First-principles data

formula & symmetry & system & method & result \\
\hline
CdZnTe2 & I-42d & (110) surface, 4.4 Å film & HSE06 & computed smallest direct gap 2.977 eV \\
CsCl-type cobalt monosilicide & Pm3̄m & - & GGA-PBEsol & net moment 0.24 μB per atom \\